Calculated properties

[PBE0-D3(BJ) on r2SCAN+rVV10 geometries] a-SiO2 (1 OH per 6 Si, Si36O75H6 supercell), reaction Si-OH + HCl → Si-Cl + H2O of one molecule with one Si-OH bond, one typical bond, r(Si–O) = 1.62 Å, CN(attacked Si) = 4 O, CN(leaving O) = 1 H + 1 Si, θ at O = 115° relative to the bond (remark: not checked against measurements; the glass is a bond-switching model): energy of the molecule beside the bond before it reacts (relative to the free gas and the empty glass) = -0.15 eV
[transition-state theory on rev-vdW-DF2//r2SCAN+rVV10] H-covered Ge(111), reaction H* + H* → H2(g) (recombinative desorption) at two neighbouring top atoms (Ge-H and Ge-H), 1.25 nm² cell (remark: r2SCAN+rVV10 missed its lab check on barriers): log10 of the rate constant of crossing the barrier in s⁻¹ (300 °C) = 1.1, log10 of the rate constant of crossing the barrier in s⁻¹ (400 °C) = 2.9, log10 of the rate constant of crossing the barrier in s⁻¹ (500 °C) = 4.3
[B2GP-PLYP-D3(BJ)//ωB97X-D3(BJ)] Ir(CO)2 + H⁻ channel of DEA to gaseous IrH(CO)2 (remark: not checked against measurements; includes a large, rough spin-orbit shift): thermochemical threshold energy at 0 K = 2.25 eV
[r2SCAN on r2SCAN+rVV10 geometries] Ru(0001)-(2×2) with 0.25 ML of O in hcp sites, surface Ru atom (bonded to O and 9 Ru, and to O and Ru of the adsorbate; 1.0 Å below the adsorbate-free surface's top heavy atom; one of 2 alike) beside reacted RuO4 (split into O2Ru (on Ru) and 2 × O (on Ru)), 0.99 nm⁻² coverage (remark: other products may be lower): Bader charge of Ru (ground state) = 0.43 e, Bader charge of Ru (with the core hole, counting its charge) = 0.10 e
[ωB97M-V/C-PCM//B3LYP-D4] aqueous cleavage of the Si-H bond of Si(OSiH3)(SiH3)(OH)-H (a cluster model of silicon with oxygen) by OH⁻, with 3 extra explicit water molecules and 1 M etchant, via an associative route other than the lowest route identified (remark: this method missed its lab check): Gibbs energy barrier at 25 °C (largest rise from the reactants or any minimum reached first) = 40.0 kJ/mol
[HSE06 on r2SCAN geometries] amorphous 2:1:1 indium-gallium-zinc oxide, O atom (bonded to 2 In, 1 Ga and 1 Zn; 2.75 Å from the defect) at interstitial H (charge +1; as a hydroxyl; nearest metals In at 2.6 Å, Ga at 2.6 Å, In at 2.7 Å, Ga at 2.8 Å and In at 2.8 Å) (remark: such values missed their lab check; a learned potential made the glass): quadrupole coupling C_Q of ¹⁷O = -3.01 MHz
[r2SCAN-D4//ωB97X-D3(BJ)] gas-phase dissociation MgH(NHMe) → Mg(NHMe) + H (remark: not checked against measurements): bond dissociation energy at 0 K = 2.83 eV
[LC-ωPBE-D3(BJ)/SMD//B3LYP-D4] Si–Sn oxidation by HO2⁻(aq) in SiGeSn modeled as the SiF3-SnH3 cluster, microsolvated by 3 additional H2O, c(etchant) = 1 mol/L, oxidation in multiple steps (remark: this method missed its lab check): Gibbs energy of the seventh intermediate relative to the separated reactants (adduct, 25 °C) = -52.5 kJ/mol, Gibbs energy of the eighth transition state relative to the separated reactants (Sn-O forms, Si-Sn breaks and O-O breaks, 25 °C) = 10.1 kJ/mol, Gibbs energy of the product complex relative to the separated reactants (25 °C) = -523.3 kJ/mol
[ωB97M(2)//PBE0-D3(BJ)] the gas-phase reaction GeMe3(OSiH3) → GeMe2(OSiH3) + Me: bond dissociation enthalpy at 298 K = 344.6 kJ/mol
[r2SCAN] amorphous In-Ga oxide (In:Ga = 1:1), H atom (neighbours Ga at 1.70 Å (which has 5 O), In at 2.00 Å (5 O); nearest O at 2.48 and 2.55 Å) at interstitial H (charge -1; as H on metal; nearest metals Ga at 1.7 Å, In at 2.0 Å, Ga at 2.7 Å, In at 3.3 Å and In at 3.3 Å) (remark: such values missed their lab check, which had only other elements; a learned potential made the glass; usually not the lowest form at this charge): quadrupole coupling C_Q of ²H = 0.072 MHz, field-gradient asymmetry η = 0.05
[r2SCAN] silicon adatom on the silicon-terminated (110) face of B20-phase RhSi, bulk-truncated surface, most stable termination (remark: not checked against measurements): effective formation energy (against the bulk, stoichiometric crystal at 300 °C) = 0.75 eV
[ωB97X-D3(BJ)] intermediate of the gas-phase ligand exchange MoF6 + Al(N(CH3)2)3 → Mo(N(CH3)2)F5 + Al(N(CH3)2)2F, singlet, both breaking and forming bonds present: entropy at 298 K and 1 bar relative to the separated reactants = -191.9 J/(mol K), total Hirshfeld charge on the first reactant's atoms = -0.07 e
[PBEsol on HSE06 geometries] Si2N2O (Cmc21), C on N's site next to a vacancy of N, charge -1, spin 1/2, about C1 symmetry, nucleus: N with 3 Si at 1.70 to 1.77 Å, 4.47 Å from the atom with the most spin: isotropic ¹⁴N hyperfine coupling a = 16.6 MHz, axial ¹⁴N hyperfine coupling b (A∥ = a + 2b) = 2.82 MHz, quadrupole coupling eQVzz/h of ¹⁴N = -1.96 MHz, net spin on the atom (in its Voronoi cell) = 0.059 electrons
[r2SCAN] w-aluminum nitride, v_N, total magnetization (μB): 1 for q = +2, 0 for q = +1 (remark: such barriers missed their lab check, and real ones can be far lower): classical capture barrier from the configuration-coordinate curves (hole capture at charge +1) = 0.09 eV, Marcus capture barrier (hole capture at charge +1) = 0.10 eV
[transition-state theory on ωB97M(2)//PBE0-D3(BJ)] gas-phase reaction TiBr4 + H2O → TiBr3(OH) + HBr (remark: not checked against measurements; the barrier from the reactants' complex may be much higher): log10 of the rate per molecule in s⁻¹ under 100 Pa of the co-reactant (200 °C) = -2.8, log10 of the rate per molecule in s⁻¹ under 100 Pa of the co-reactant (300 °C) = -1.6, log10 of the rate per molecule in s⁻¹ under 100 Pa of the co-reactant (400 °C) = -0.8
[r2SCAN+rVV10] (2,4-dimethylpentadienyl)(ethylcyclopentadienyl)ruthenium adsorbed on amorphous HfO2 with 6.7 OH per nm², coverage 0.84 per nm², intact (remark: one small patch, and a learned potential made the glass): deformation energy of the surface = 0.10 eV, deformation energy of the adsorbate = 0.04 eV, interaction energy of the deformed adsorbate and surface = -1.56 eV, nonlocal dispersion term of the adsorption energy = -0.83 eV
[r2SCAN+rVV10] polar orthorhombic (Pca21) Hf0.5Zr0.5O2 with Mg on 3.12% of the cation sites and compensating vacancies on 1.56% of the O sites, (111) film at +2% biaxial strain, one quasi-random Zr16Hf15MgO63 cell, uniform polarization reversal with oxygen crossing the cation planes, through Pbcm (remark: this method missed its lab check; real films switch at far lower fields): intrinsic coercive field from the path's steepest slope (forward) = 17.0 MV/cm, intrinsic coercive field from the path's steepest slope (backward) = 15.9 MV/cm
[ωB97M-V//ωB97X-D3(BJ)] dissociative electron ionisation of an isolated NbF3Cl2 molecule giving neutral NbF2Cl2, F⁺ and 2 outgoing electrons (remark: not checked against measurements): thermochemical threshold energy at 0 K = 22.20 eV
[optB88-vdW//rev-vdW-DF2] dissociation of adsorbed Ir(CH2CHCCH2) into Ir* and CH2CHCCH2* on Ir(211) (remark: the same calculation in rev-vdW-DF2 missed its lab check; the saddle is mainly another motion than the bond's breaking): activation barrier from the adsorbed reactant = 0.91 eV
[rev-vdW-DF2//r2SCAN+rVV10] clean Pt(111) surface after uptake of 5.0 Cl atoms/nm², reaction 1/2 Cl2(g) → Cl(surface), 0.80 nm² surface cell (remark: r2SCAN+rVV10 missed its lab check; r2SCAN+rVV10's magnetism here may be an artefact): mean reaction energy (from zero up to this coverage) = -1.37 eV, mean reaction energy (from 3.7 per nm² up to this coverage) = -1.28 eV
[harmonic transition-state theory on r2SCAN+rVV10//rev-vdW-DF2] CoO(acac)* dissociation to Co(acac)* + O* on the (0001) surface of cobalt, acac: acetylacetonate (remark: the same calculation in rev-vdW-DF2 missed its lab check on barriers; the saddle has no imaginary mode on a rigid slab): log10 of the forward rate constant in s⁻¹ (200 °C) = 8.0, log10 of the forward rate constant in s⁻¹ (300 °C) = 8.7, log10 of the forward rate constant in s⁻¹ (400 °C) = 9.2, log10 of the backward rate constant in s⁻¹ (300 °C, per site at unit coverages) = 11.3
[HSE06-D3(BJ)//r2SCAN+rVV10] clean GaAs(001)-β2(2×4), reaction GaCl3(g) → GaCl2* + Cl* (dissociative adsorption) at the two atoms of one dimer (bare As and bare As), top-layer dimer, 2.55 nm² cell (remark: r2SCAN+rVV10 missed its lab check on barriers): activation barrier (from the adsorbed state) = 2.67 eV, transition-state energy (relative to the separated reactants) = 0.81 eV, reverse barrier = 1.88 eV
[ωB97M-V//ωB97X-D3(BJ)] gas-phase dissociation SnMeI2⁺ → SnI2 + CH3⁺ (remark: not checked against measurements): dissociation energy at 0 K = 3.58 eV
[r2SCAN+rVV10] α-Al2O3(0001) (hydroxylated, bridging OH: 15.3 nm⁻²), gain peak (mostly the umbrella of CH3 bonded to Si; the lower in wavenumber of 2 such) in the infrared difference spectrum (after less before, reacting groups only, field normal to the surface, 20 cm-1 line width) of the step O-H* + SiMe3Cl → O-SiMe3* + HCl, cell area 1.4 nm² (remark: such values missed their lab check in r2SCAN+rVV10; the product may have lower forms): harmonic wavenumber = 1234 cm-1